DFT results

- monoclinic Co2NiSe4 (20-1), Se termination above Co: DFT (r2SCAN) outer atoms move out from slab middle (Se) -0.01 Å
- delta′-strontium metasilicate (100) (#14), O termination above O and Si: DFT (r2SCAN) outer atoms move out from slab middle (O) -0.22 Å
- cesium aluminum bromide (100) (#62), Br termination above Cs: r²SCAN+rVV10 outer atoms move out from slab middle (Br) 0.06 Å
- Al4Ti8CN3 (10-10) (#164), 2 Al (out of Ti4Al2) termination above 4 Ti (out of Ti4Al2) and CN3: DFT (r2SCAN) outer atoms move out from slab middle (Al) -0.26 Å